First-principles data

| formula | symmetry | case | method | remark | result |
|---|---|---|---|---|---|
| CdZrN2 | I41/amd | - | PBEsol | doubtful: two programs disagree under PBEsol | c<sub>11</sub> 335.5 GPa; Poisson's ratio from the Hill-averaged bulk and shear moduli 0.300; isotropic aggregate V<sub>P</sub> 6.254 km s⁻¹ |
| Lu<sub>5</sub>CSe<sub>4</sub> | I4, No. 79 | using the La<sub>5</sub>CSe<sub>4</sub> cell parameters | SevenNet-0 (machine-learned potential) | - | c<sub>11</sub> 8.89 GPa; c<sub>12</sub> 3.11 GPa; c<sub>13</sub> 16.22 GPa; c<sub>33</sub> 35.83 GPa; c<sub>44</sub> 21.68 GPa |
| Pd<sub>3</sub>Sn | Fm-3m, No. 225 | - | PET-OMat-S (machine-learned potential) | doubtful: the cell is unstable against strain in DFT | c<sub>11</sub> 130.3 GPa; c<sub>12</sub> 154.1 GPa; c<sub>44</sub> 71.05 GPa |
| CsOsBr<sub>6</sub> | R-3m, No. 166 | - | MACE-MPA-0 (machine-learned potential) | - | c<sub>11</sub> 11.44 GPa; c<sub>12</sub> 6.35 GPa; c<sub>13</sub> 2.93 GPa; c<sub>33</sub> 12.06 GPa; c<sub>44</sub> -1.84 GPa |
| MgPb<sub>5</sub>Se<sub>2</sub>Te<sub>4</sub> | P3m1, No. 156 | - | PBEsol | - | c<sub>11</sub> 46.07 GPa; c<sub>12</sub> 47.71 GPa; c<sub>13</sub> 9.00 GPa; c<sub>33</sub> 104.4 GPa; c<sub>44</sub> 9.19 GPa |
| HfTaF<sub>6</sub> | Fm-3m, No. 225 | - | r2SCAN | doubtful: the cell is unstable against strain in DFT | c<sub>11</sub> 269.6 GPa; c<sub>12</sub> 23.01 GPa; c<sub>44</sub> -20.13 GPa |
| Sc<sub>3</sub>Ni<sub>2</sub>Cd | P4/mmm, No. 123 | - | PBEsol | doubtful | c<sub>11</sub> 134.0 GPa; c<sub>12</sub> 83.27 GPa |
| RuGaH<sub>6</sub> | R-3, No. 148 | - | r2SCAN | doubtful: the cell is unstable against strain in DFT | c<sub>11</sub> -1361 GPa; c<sub>12</sub> 1391 GPa; c<sub>13</sub> 96.67 GPa; c<sub>33</sub> 87.04 GPa; c<sub>44</sub> -932.3 GPa |